DFT results

Compound; Space group; System; Method; Remark; Result
RuCp(CO) adsorbed on Ru(10-11); -; -; rev-vdW-DF2; this method missed its lab check; formation energy (reference phases: Ru(s), CH4(g), H2O(g), H2(g)) 4.88 eV
gas-phase reaction Zn(C2H5)(dmap) → ZnH(C2H5) + CH3N(CH3)CH2C(CH3)O; -; dmap: 1-dimethylamino-2-propoxide; ωB97M-V//PBE0-D3(BJ); "this method missed its lab check on main-group barriers; the saddle lies below the separated products"; activation enthalpy at 298 K (one step) 142.9 kJ/mol
hydrogenated amorphous silicon carbonitride (SiCN:H) with 39% H (modelled as Si36N22C28H54); -; reaction Si-H + HF → Si-F + H2 of one molecule with one Si-H bond, at one 1.5 Å bond picked for a low transition state, with the attacked Si bonded to 1 H, 2 N and 1 C, and the leaving H to 1 Si; r²SCAN+rVV10; the glass is a bond-switching model; "ZPE(pre-reaction complex) − ZPE(free molecule) − ZPE(empty glass) 0.06 eV; ZPE-corrected minus uncorrected reaction energy (relative to the free gas and the empty glass, by-product released to the gas phase) -0.14 eV"
polar orthorhombic (Pca21) HfO2 with Yb on 18.8% of the cation sites and compensating vacancies on 4.69% of the O sites; -; stress-free, one quasi-random Hf26Yb6O61 cell, single domain, axis 1 the long one and 3 along the polarization as counted from fluorite; HSE06; "not checked against measurements; the polar phase is strongly distorted; a more distorted form of the stress-free polar phase is lower"; "elastic stiffness C11 326 GPa; elastic stiffness C22 410 GPa; elastic stiffness C33 400 GPa; elastic stiffness C23 131 GPa; elastic stiffness C13 97 GPa; elastic stiffness C12 126 GPa"
an As dangling bond (backed by one As, one Ga and one In) near the interface of Al2O3 on As-terminated In0.5Ga0.5As(001); -; 1.4 Å into the In0.5Ga0.5As from interface 2, the lower As-terminated (001) face of In0.5Ga0.5As against Al2O3, total charge 0, reaction: among the atoms of As• + HCl, a step that breaks As-H and forms As-H; r2SCAN; "one path at one site in one model; a more direct path may be much lower; only H's modes are counted; not checked against measurements"; "zero-point energy contribution to the forward reaction barrier for hydrogen (¹H) -0.029 eV; zero-point vibrational energy (ZPVE) correction to the forward barrier height, deuterium case -0.020 eV; change in reverse barrier height due to zero-point energy, H case -0.019 eV; zero-point energy correction to the reverse barrier for deuterium -0.013 eV; zero-point energy correction to the reaction energy, with hydrogen -0.010 eV; reaction-energy shift from zero-point motion for ²H -0.007 eV"
one Mg atom on free-standing monolayer 1H-MoTe2 with one Te vacancy in the upper face; -; -; r²SCAN+rVV10; this method missed its lab check; "binding energy at the most stable site, relative to the free atom (positive = bound) 2.35 eV; transition-state energy relative to the isolated atom, for passage through the sheet 0.75 eV; most favorable site energy measured from bulk magnesium -0.54 eV; E_TS for penetration vs. bulk Mg 2.56 eV; energy of the lowest-energy site referenced to the adatom on the pristine sheet -2.01 eV; saddle-point energy for permeation through the sheet, relative to an adatom on the pristine sheet 1.10 eV"
gaseous MgMeCl; -; name: chloro(methyl)magnesium; B2GP-PLYP-D3(BJ)//ωB97X-D3(BJ); not checked against measurements; "vertical ionization potential 9.91 eV; ionization energy (adiabatic) 9.19 eV; adiabatic electron affinity 0.47 eV; vertical detachment energy of the anion 1.06 eV"
adsorbed CHCCHCHC on ε-TaN(10-11) (N termination); -; -; rev-vdW-DF2; -; "q_Bader(ads) -2.26 e; adsorbate-induced work function change, one adsorbate per 1.12 nm² 0.00 eV; largest harmonic frequency of the adsorbed species 2992 1/cm"
niobium-doped R3m InGaZnO4 with a dopant concentration of 1.4×10²¹ cm⁻³ (11.1% of the indium sites); -; crystal with Ga and Zn in separate layers, periodic array of neutral dopants, at the undoped r2SCAN lattice, site symmetry m; r2SCAN; "not checked against measurements; another form is close in energy, and other methods may prefer it"; "spin magnetic moment per dopant atom 1 μB; mean normal strain (ε_xx + ε_yy + ε_zz)/3 on freeing the cell 0.148 %; Δc/c upon cell relaxation 0.121 %; stress-free strain perpendicular to c 0.161 %; dopant lattice expansion coefficient β = (Δa/a)/N 1.08 Å3; calculated band gap change due to dopant-induced lattice strain alone -0.016 eV"
B-Ta2O5; C2/c; interstitial Ru; r²SCAN with HSE06 band edges; "a lower state may be missing; a charge may not be stable"; "ZPL (e⁻ capture at q = +3) 2.54 eV; Franck–Condon shift for electron capture at charge +3 0.88 eV; ⟨ħω⟩ (e⁻ capture, initial q = +3) 62 meV; Huang–Rhys factor (lower bound) for electron capture in the +3 charge state 14.3; classical nonradiative multiphonon (NMP) barrier for electron capture in charge state +3 0.78 eV; emission bandwidth at 300 K for electron capture by a center of charge +3 0.60 eV"
gas-phase reaction cyclo[C(CH2CH3)CH2CH2CH2CH2CH] → cyclo[C(CH2)CH2CH2CH2CH2CH] + CH3; -; -; rev-vdW-DF2//PBE0-D3(BJ); -; reaction enthalpy at 298 K 303.0 kJ/mol
baddeleyite-type HfO2; -; complex of Mg replacing Hf and C replacing O, charge +2, on the O site with 3 Hf at 2.04 to 2.14 Å, atom: O with 1 C at 1.31 Å, 1 Mg at 2.23 Å and 2 Hf at 2.42 to 2.63 Å, 1.3 Å from the defect; r2SCAN; -; "ground-state q_Bader(O) -1.31 e; change in O Bader charge relative to the perfect crystal -0.02 e"
gas-phase reaction Hf(CF3)(NMe2)3 → Hf(CF3)(NMe2)2 + NMe2; -; -; ωB97M(2)//PBE0-D3(BJ); "not checked against measurements; a species has a lower, rearranged form"; bond dissociation enthalpy at 298 K 426.5 kJ/mol
wurtzite AlN alloyed with Ca and Zr at 16.7% and 16.7% of the cation sites, respectively; -; single-domain (0001) epitaxial film, -1% biaxial strain, alloy modeled by one Al32Ca8Zr8N48 SQS; r²SCAN+rVV10; not checked against measurements; "elastic stiffness C11 273 GPa; elastic stiffness C12 136 GPa; elastic stiffness C13 120 GPa; elastic stiffness C33 239 GPa; elastic stiffness C44 73 GPa"
reaction ScCl* → Sc* + Cl* on Al/Sc-terminated Al3Sc(111) precovered with 12.1 N per nm²; -; surface cell area 1.16 nm²; r²SCAN+rVV10//rev-vdW-DF2; "the same calculation in rev-vdW-DF2 missed its lab check on clean surfaces' barriers; the surface itself rearranges; the layer rearranges into a higher form than its reference, and a lower one may exist; the layer rearranges into a lower form than its reference; the layer has a lower arrangement that the search missed; the barrier may be too high, as the path starts above the reactants' lowest state; may include a further rebuilding of the surface"; E_TS − E(separately adsorbed products) 0.79 eV
gas-phase ion-pair formation e⁻ + Pd(allyl)F → Pd(allyl)⁺ + F⁻ + e⁻; -; -; r²SCAN-D4//ωB97X-D3(BJ); not checked against measurements; thermochemical threshold at 0 K 7.75 eV
Pd5TlP; P4/mmm; r2SCAN structure; LAK + Boltzmann transport with a constant relaxation time; "the same calculation in r2SCAN missed its lab check on Hall coefficients for a constant mean free path; the mean Hall coefficient's sign depends on the scattering that is assumed"; "ordinary Hall effect (OHE) coefficient in a weak a-axis magnetic field at 295 K (negative for electrons) 0.896 ×10⁻¹⁰ m³/C; low-field ordinary Hall coefficient R_H at 295 K for B ∥ c 4.05 ×10⁻¹⁰ m³/C; direction-averaged initial slope dρ_H/dB of the ordinary Hall resistivity at 295 K (negative if electron-like) 1.95 ×10⁻¹⁰ m³/C"
wurtzite Al0.75Sc0.25N alloyed with Ca and Si at 4.17% and 4.17% of the cation sites, respectively; -; zero external stress, random alloy modelled by one Al32Sc12Si2Ca2N48 SQS; r²SCAN+rVV10; -; "mass per unit volume 3.355 g/cm³; effective frequency of polar phonons polarised perpendicular to c 609 1/cm; effective polar phonon frequency parallel to c 502 1/cm"
CoSi2; -; densely packed, square-faceted A step on the (111) facet, fluorite structure, unreconstructed, full Si-Co-Si trilayer termination, stoichiometric single-layer step on vicinal (335), terrace width 11.9 Å, second most stable edge in PBEsol at midpoint chemical potentials, lowest-coordinated edge atom 5-fold Si; PBEsol; -; "reduction in step energy per period due to relaxation 72 meV; number of extra broken bonds per step period relative to the terraces (2.76 Å cutoff) 2.67; period along the step edge 3.76 Å; step height 3.07 Å"
bare NiAl(110) surface; -; intact adsorbed HfCp(NMe2)3, adsorbed at a surface density of 1.08 × 10¹⁴ per cm²; r²SCAN on r²SCAN+rVV10 geometries; -; work function Φ of the adsorbate/substrate system 3.04 eV
indium-doped 4H-SiC (P6_3mc) containing 1.3×10²¹ cm⁻³ of substitutional In_C (2.78% of that sublattice); -; ordered neutral h-site dopants, 4 Si neighbors, undoped-host lattice (r2SCAN), site sym. 3m, w/o SOC; r2SCAN; "not checked against measurements; another form is close in energy, and other methods may prefer it"; "calculated mean energy of the minority-spin In p level in the gap (above the valence band edge) 1.60 eV; calculated bottom of the minority-spin In p level in the gap (above the valence band edge) 1.12 eV; calculated top of the minority-spin In p level in the gap (above the valence band edge) 2.31 eV; filling of the minority-spin In p level in the gap 73 %; share on In of the minority-spin In p level in the gap 32 %"
Ru–Re pair (neutral atoms, isolated); -; lowest state found, referenced to the free atoms; scalar-relativistic LDA; not checked against measurements; "interaction potential at an internuclear distance of 0.8 Å 646.5 eV; interaction potential at an internuclear distance of 0.9 Å 377.6 eV; interaction potential at an internuclear distance of 1 Å 222.7 eV"
anation of [In(H2O)6]³⁺ by C4H4NO2⁻ in aqueous medium to yield [In(C4H4NO2)(H2O)5]²⁺ and H2O; -; ligand, in any protonation state: succinimidate; ωB97M-V/SMD//B3LYP-D4 with 12 explicit outer waters; "this method missed its lab check; the method's mean absolute error on like measurements is 1.8 log units; a structure keeps a stray imaginary mode"; "binding constant expressed as log10 K at 25 °C 9.1; Δ_rG° at 25 °C -52.2 kJ/mol"
amorphous multicomponent oxide with In, Ga and Zn cations in a mole ratio of 5:1:6; -; "Zn atom (bonded to 4 O; 3.55 Å from the defect) at interstitial H (charge -1; as a hydroxyl; nearest metals Zn at 2.4 Å, Zn at 2.5 Å, In at 2.6 Å, In at 2.6 Å and In at 3.1 Å)"; r2SCAN; "such values missed their lab check; a learned potential made the glass; it may ionize in a larger cell; metals trap two of the electrons, and in HSE06 such forms are almost never as stable as charge +1; includes a lasting rearrangement of the glass"; "C_Q(⁶⁷Zn) -20.6 MHz; EFG tensor asymmetry 0.46"
gas-phase dissociation SiMe2(NCO) → SiMe(NCO) + CH3; -; -; PBE0-D3(BJ)//ωB97X-D3(BJ); not checked against measurements; bond cleavage energy at 0 K 2.56 eV
SiGe (F-43m) with Sn on 3.7% of the Ge sites (8.7×10²⁰ cm⁻³); -; ordered alloy, periodic array of neutral dopants, at the undoped r2SCAN lattice, no spin-orbit coupling; LAK on r²SCAN geometries; not checked against measurements; "dopant-induced VB edge shift (host-core reference) 0.040 eV; retained spectral weight at the valence band maximum (VBM) 98 %; Sn character of the VBM 4.6 %; CBM shift upon doping, with host-core alignment 0.005 eV; retained spectral weight at the conduction band minimum (CBM) 99 %; fraction of the conduction band edge state on tin 2.2 %"
V_O in a monoclinic-ZrO2(010) stack between TiN(001) electrodes; -; in m-ZrO2, 4.3 Å from the outermost atomic plane of the electrode at interface 2, coordinated by 3 Zr, 9.2×10¹³ cm⁻²; LAK; "one site in one model; includes a wider rearrangement of the stack; not checked against measurements"; "ΔE_f at the gate-electrode Fermi level, O2 molecules as reference 5.56 eV; scavenging energy to move this site's O into the electrode (negative if favourable) (on an inner site of the electrode's N in its middle plane, which is pushed towards the interface or into it) 7.19 eV; E_scav(O), this site → pre-existing V_N in the electrode (negative = exothermic) 1.09 eV; reaction energy for moving this site's oxygen atom to the nearer interface (negative = exothermic) -0.21 eV"
amorphous HfO2 on amorphous Al2O3; -; mean line of the regular Al atoms inside the amorphous Al2O3 in a stack; HSE06 ΔSCF; one small model of the interface; Al 2p photoelectron binding energy E_b (from the a-HfO2 valence-band top, scale anchored to one experimental line) 71.93 eV
InGaZnO4 in a low-density amorphous state at 5.53 g/cm³; -; "Zn atom (bonded to 5 O; to 4 O without the defect; 3.99 Å from the defect) at an O vacancy (charge 0; the missing O was bonded to 3 In and 1 Ga; nearest metals In at 2.2 Å, Ga at 2.2 Å, In at 2.4 Å, In at 2.8 Å and In at 3.0 Å)"; r2SCAN; "such values missed their lab check; a learned potential made the glass"; "C_Q(⁶⁷Zn) 20.6 MHz; EFG tensor asymmetry 0.20"
a shorted capacitor of wurtzite Al0.67Sc0.33N (0001) between Pt(111) electrodes; -; 10 cation planes thick, ordered alloy with zigzag chains of the rarer cation, fcc Pt strained to fit the film, abrupt single-domain model; r²SCAN+rVV10; not checked against measurements; out-of-plane electric field in the film (negative when opposite to the polarization) 1.4 MV/cm
gaseous Ru(CO)3(thf); -; name: tricarbonyl(tetrahydrofuran)ruthenium; ωB97M-V//ωB97X-D3(BJ); -; "Ru 4d character of the vertically ionized orbital 76 %; Ru 5s character of the vertically ionized orbital 8 %; C 2p character of the vertically ionized orbital 7 %; O 2p character of the vertically ionized orbital 6 %; rms radius of the hole orbital for vertical ionization 1.4 Å"
gas-phase reaction SiH(NMe2)3 → SiH2(NMe2)2 + MeN=CH2; -; -; CCSD(T)//PBE0-D3(BJ); not checked against measurements; enthalpy of activation at 298 K (one step) 311.9 kJ/mol